Calculated properties

MgPt2Zn (P4/mmm) | DFT (PBEsol) | elastic stiffness coefficient c33 202.3 GPa | elastic stiffness coefficient c44 87.99 GPa | direction-averaged ω_p 6.421 eV | free-carrier plasma energy in the ab plane 5.876 eV | intraband plasma energy for polarisation parallel to the c axis 7.391 eV | directionally averaged resistivity–mean free path product 12.28 10⁻¹⁶ Ω m²
IrTiSc (P-62m) | DFT (PBEsol) | elastic stiffness coefficient c33 199.5 GPa | elastic stiffness coefficient c44 36.30 GPa | ν (Hill average) 0.392 | polycrystalline longitudinal sound velocity 4.600 km/s | S-wave velocity of the polycrystalline material 1.942 km/s | Debye temperature from elastic constants 251.1 K
SrGeF6 (R-3) | HSEsol+SOC | elastic stiffness coefficient c33 26.04 GPa | elastic stiffness coefficient c44 15.47 GPa | ν (Hill average) -0.108 | polycrystalline longitudinal sound velocity 2.431 km/s | S-wave velocity of the polycrystalline material 1.801 km/s | Debye temperature from elastic constants 223.2 K
Na2SrGeCl6 (R3) | DFT (PBEsol) | elastic stiffness coefficient c33 32.87 GPa | elastic stiffness coefficient c44 12.20 GPa | ν (Hill average) 0.341 | polycrystalline longitudinal sound velocity 3.789 km/s | S-wave velocity of the polycrystalline material 1.861 km/s | Debye temperature from elastic constants 208.7 K